- GaSbNAs (Pmn21): DFT (PBEsol) E_form 0.20 eV per atom
- Ba3GeO (Pm-3m): revTPSS E_form -1.38 eV per atom
- AuGaSeTe (Cc): DFT (PBEsol) E_form -0.23 eV per atom
- Mo2N (P-31m): DFT-LDA (remark: doubtful: it includes the strain energy of another functional's geometry) E_form -0.71 eV per atom [expt.: Mo2N (phase not stated): formation enthalpy = -19.5 kcal/mol, or -0.282 eV/atom (298.15 K, combustion calorimetry)]
- Sc6SbAs3Se2 (C2): DFT (PBEsol) E_form -1.47 eV per atom
- KRbAg2ZrTe4 (P2): HSE06 hybrid DFT E_form -0.91 eV per atom
- SrGaSi (I4_1md): PET-MAD-S 1.6 (machine-learned potential) E_form -0.53 eV per atom
- Cs2MgGeCl6 (Fm-3m): optB88-vdW (remark: doubtful: it includes the strain energy of another functional's geometry) E_form -1.93 eV per atom
- NiZnSi (Imma): DFT (PBEsol) E_form -0.20 eV per atom
- MgIrCu2 (P4/mmm): r2SCAN meta-GGA E_form -0.12 eV per atom
- Ag2ZnTiTe4 (I-4): SevenNet-l3i5 (machine-learned potential) E_form -0.36 eV per atom
- CoNi3Te4O4 (I4mm): r2SCAN meta-GGA (remark: doubtful) E_form -0.45 eV per atom
- BeMgSn2As4 (I-42m): BEEF-vdW E_form -0.23 eV per atom
- Li5NI2 (Immm): DFT (PBEsol) E_form -0.93 eV per atom
- SrZrAu2Zn2 (P-3m1): r2SCAN+SOC E_form -0.60 eV per atom
- CsBaHgSb (F-43m): vdW-DF3-opt2 E_form -0.66 eV per atom
- AgHg2BSe4 (I-4): optPBE-vdW E_form -0.08 eV per atom
- CuSc2AsS2 (I-4m2): HSE06 hybrid DFT E_form -1.27 eV per atom
- MgPdO3 (R-3): r2SCAN meta-GGA E_form -1.55 eV per atom
- ordered Zr2.5Ti0.5Si2 (P4/m): r2SCAN meta-GGA E_form -0.91 eV per atom
- Pd3AuSn2 (P-3m1): HSE06 hybrid DFT E_form -0.57 eV per atom
- YGa3 (Pm-3m): DFT (PBEsol) E_form -0.58 eV per atom
- TaTiN2 (Pmn21): rMS-RPBEl E_form -0.83 eV per atom
- 2H-VSe2: DFT (PBEsol) (remark: doubtful: it includes the strain energy of another functional's geometry) E_form -0.71 eV per atom
- Zn3HgSSe2Te (Pmm2): r2SCAN meta-GGA E_form -0.63 eV per atom
- ordered Mg0.75Cd0.25 (Fm-3m): DFT (PBEsol) E_form -0.04 eV per atom [expt.: CdMg3 (P63/mmc): formation enthalpy = -22.6 kJ/mol (298 K)]
- ReMn2Ga (Fm-3m): DFT (PBEsol) E_form -0.06 eV per atom
- YSbV2O8 (P2): LAK (remark: doubtful: it includes the strain energy of another functional's geometry) E_form -2.64 eV per atom
- LiGeP (R3m): OFR2 E_form -0.33 eV per atom
- Ti2AlSiGe (Imm2): RPA@r2SCAN E_form -0.46 eV per atom
- C6N6O3 (P63/m): r2SCAN meta-GGA (remark: doubtful: it includes the strain energy of another functional's geometry) E_form 0.05 eV per atom
- Cu2InGaTe2Se2 (P1): r2SCAN meta-GGA E_form -0.45 eV per atom